Sc2Fe3Si3 (P21/m) was studied in r²SCAN, where its theoretical density equals 4.82 g/cm³, its energy above the convex hull of competing phases equals 120 meV per atom, its E_coh equals 4.97 eV per atom and its DOS at EF equals 0.53 per eV per atom. Within r2SCAN+D4, the (0001) surface of Ti2V (P-3m1) is found to have a surface energy of 2.23 J m-2.